HSE06 on r2SCAN geometries predicts that B-substituted Si$_3$Ge (P-4m2, 4.17% of the Si sublattice, dopant concentration 1.5×10²¹ cm⁻³) (ordered alloy, periodic array of neutral dopants, site beside 4 Si, at the undoped r2SCAN lattice, site symmetry -42m, no spin-orbit coupling) (remark: not checked against measurements; another form is close in energy, and other methods may prefer it) has a Fermi level position below the valence band maximum of the undoped host at the same hole concentration with a jellium background of 0.434 eV.

LAK on r2SCAN geometries gives heavily aluminum-doped 3C-SiC (F-43m, doping concentration 1.5×10²¹ cm⁻³, 3.12% Si-site substitution) (periodic charge-neutral doping, pristine r2SCAN lattice constants, SOC not included) (remark: not checked against measurements) a valence band maximum relative to the Fermi level of 0.140 eV and an E$_{CBM}$ − E$_F$ of 2.252 eV.

r²SCAN predicts that 4H-SiC:B (P63mc, 0.781% of Si sites, [B] = 3.8×10²⁰ cm⁻³) (neutral dopant in a periodic supercell, hexagonal site with 4 C neighbors, undoped r2SCAN lattice parameters, 3m site symmetry, without SOC) (remark: not checked against measurements; another form is close in energy, and other methods may prefer it) has a Fermi level position below the valence band maximum of the undoped host at the same hole concentration with a jellium background of 0.085 eV.

r²SCAN predicts that the F-43m SiGe host with thallium incorporated at 1.56% of the germanium lattice positions (3.7×10²⁰ cm⁻³) (ordered alloy, periodic dopants in charge state q = 0, undoped lattice parameters from r2SCAN, w/o SOC) (remark: not checked against measurements) has a Fermi level position below the valence band maximum of the undoped host at the same hole concentration with a jellium background of 0.190 eV.

LAK on r2SCAN+rVV10 geometries predicts that 2H-MoTe$_2$ (P63/mmc) substitutionally doped with arsenic to 5.4×10²⁰ cm⁻³ (2.08% of the tellurium sites) (bulk layered material, ordered neutral dopants, lattice constants fixed at pristine r2SCAN+rVV10 values, SOC neglected) (remark: not checked against measurements; the sampled k-points may miss some valleys) has a Fermi level position below the valence band maximum of the undoped host at the same hole concentration with a jellium background of 0.121 eV.

TASK on r2SCAN geometries gives the F-43m InAs host with cadmium incorporated at 1.56% of the indium lattice positions (2.8×10²⁰ cm⁻³) (ordered doping with neutral centers, lattice parameters constrained to undoped r2SCAN+rVV10 values, excluding spin-orbit coupling) (remark: not checked against measurements) a valence band maximum relative to the Fermi level of 0.116 eV and an E$_{CBM}$ − E$_F$ of 0.760 eV.

HSE06 on r2SCAN geometries predicts that heavily germanium-doped InP (F-43m, 1.2×10²¹ dopant atoms/cm³ on 6.25% of the phosphorus sites) (ordered doping with neutral centers, lattice parameters constrained to undoped r2SCAN+rVV10 values, excluding spin-orbit coupling) (remark: not checked against measurements) has a valence band maximum relative to the Fermi level of 0.227 eV and an E$_{CBM}$ − E$_F$ of 1.450 eV.

r²SCAN gives diamond-structure Si (Fd-3m) in which Al replaces 1.56% of the atoms (N_Al = 7.7×10²⁰ cm⁻³) (periodic charge-neutral doping, pristine r2SCAN lattice constants, SOC not included) (remark: not checked against measurements) a depth of E$_F$ below the valence-band edge for rigid undoped-host bands with the same hole count of 0.257 eV and a N(E$_F$) of the undoped host with rigid bands at the same hole concentration of 4.7e+21 per eV per cm³.

HSE06 on r2SCAN geometries gives the F-43m SiGe host with thallium incorporated at 3.12% of the silicon lattice positions (7.3×10²⁰ cm⁻³) (ordered alloy, periodic dopants in charge state q = 0, undoped lattice parameters from r2SCAN, w/o SOC) (remark: not checked against measurements) a valence band maximum relative to the Fermi level of 0.262 eV and an E$_{CBM}$ − E$_F$ of 1.168 eV.

TASK on r2SCAN geometries gives InP (F-43m) with Cd on 3.7% of the In sites (7.3×10²⁰ cm⁻³) (periodic array of neutral dopants, at the undoped r2SCAN+rVV10 lattice, no spin-orbit coupling) (remark: not checked against measurements) a depth of E$_F$ below the valence-band edge for rigid undoped-host bands with the same hole count of 0.205 eV and a N(E$_F$) of the undoped host with rigid bands at the same hole concentration of 5.5e+21 per eV per cm³.

r²SCAN predicts that the F-43m SiGe host with indium incorporated at 1.56% of the germanium lattice positions (3.7×10²⁰ cm⁻³) (ordered alloy, periodic dopants in charge state q = 0, undoped lattice parameters from r2SCAN, w/o SOC) (remark: not checked against measurements) has a valence band maximum relative to the Fermi level of 0.184 eV and an E$_{CBM}$ − E$_F$ of 0.878 eV.

r²SCAN predicts that InP (F-43m) with Cd on 1.56% of the In sites (3.1×10²⁰ cm⁻³) (periodic array of neutral dopants, at the undoped r2SCAN+rVV10 lattice, no spin-orbit coupling) (remark: not checked against measurements) has a depth of E$_F$ below the valence-band edge for rigid undoped-host bands with the same hole count of 0.112 eV and a N(E$_F$) of the undoped host with rigid bands at the same hole concentration of 4.2e+21 per eV per cm³.